near-interface O interstitial in SiO2/Si(001), 7.0 Å into the Si from interface 1, bonded to 2 Si at charge 0 by hybrid DFT (HSE06) (remark: one site in one model; shallow levels aren't counted) → stable charge across the gap of Si 0.00 e
regular Hf atom (as a self-trapping site) near the interface of HfO2/SiO2 on Si(001), 2.8 Å into the amorphous HfO2 from interface 3, the second interface of SiO2 with HfO2, at a site bonded to 5 O by TASK (remark: one site in one model; shallow levels aren't counted) → stable charge across the gap of Si 0.00 e